r2SCAN+rVV10 gives the reaction Si-N + HCl → Si-Cl + H-N of one molecule with one Si-N bond in Hf<sub>2</sub>Si<sub>2</sub>O<sub>5</sub>N<sub>2</sub> (amorphous) (attack at Si bearing 2 O and 2 N, one 1.72 Å bond chosen as representative, leaving N attached to 3 Si with its other bonds 109° and 128° from it) (remark: barely checked against measurements; a learned potential made the glass; other bonds change too; probably about 0.2 eV too low, to judge by coupled cluster on molecules; the search is unsure in glasses with a metal; includes the molecule's move from another atom, where it may react more easily; the attacked bond doesn't fully break) a transition-state energy above the molecule's lowest state beside the bond of 0.19 eV.

LAK on r2SCAN geometries gives a Zn atom (bonded to 4 O at 1.93 to 2.03 Å) (the higher in coupling of 2 such) in a-InZnO (In:Zn = 2:1) (defect-free, melt-quenched sample 4) (remark: such values missed their lab check; a learned potential made the glass; the sign means little, as η is near 1) a C_Q(⁶⁷Zn) of 17.1 MHz.

r2SCAN+rVV10 predicts that a Cr atom (in CrHO3; bonded to 3 O, and to O of the surface) of the adsorbed product of the step O-CrO2Cl* + H2O → O-CrO2(OH)* + HCl (earlier: CrO2Cl2 binds at O-H and loses Cl as HCl) on α-cristobalite SiO<sub>2</sub>(101) with 4.9 Q³ silanols/nm² (adsorbed at an areal density of 0.61/nm²) (remark: the product may have lower forms) has a shortest Cr-O bond distance of 1.56 angstrom, a longest Cr–O bond length of 1.75 angstrom, a r(Cr_ads–O_surf) of 1.75 angstrom and a z − z(top heavy atom of the adsorbate-free surface) of 1.3 angstrom.

r2SCAN+rVV10 predicts that an adsorbed In monomer at a type-B step (triangular microfacet) on Ru(0001) (remark: this method missed its lab check on metal adatoms; the slab's magnetism may be an artefact) has an energy change on adsorbing a free atom at the step's foot (negative if bound) of -4.167 eV.